r²SCAN predicts that Co4As3S5 (space group R3) has a Vzz(As) of 25.3 ×10²¹ V/m², a η of the EFG at As of 0.06, an abs(CQ) for As of 190 MHz and an As NQR frequency ν_NQR (highest line) of 95.1 MHz. r²SCAN+rVV10 gives NpAc2Tl3Te6 (space group C2/m) a Vzz(Ac) of 4.25 ×10²¹ V/m² and a η of the EFG at Ac of 0.12. r²SCAN gives TaNbMo (space group I4mm) a Vzz(Ta) of 1.67 ×10²¹ V/m², a η of the EFG at Ta of 0.00, an abs(CQ) for Ta of 128 MHz, a Ta NQR frequency ν_NQR (highest line) of 27.4 MHz, a Vzz(Nb) of -0.74 ×10²¹ V/m² and a η of the EFG at Nb of 0.00. r²SCAN+rVV10 predicts that YGdH2Br4 (space group P-6m2) has a Vzz(Gd) of 9.44 ×10²¹ V/m², a η of the EFG at Gd of 0.00, an abs(CQ) for Gd of 290 MHz, a Gd NQR frequency ν_NQR (highest line) of 145 MHz, a Vzz(Y) of 4.60 ×10²¹ V/m² and a η of the EFG at Y of 0.00.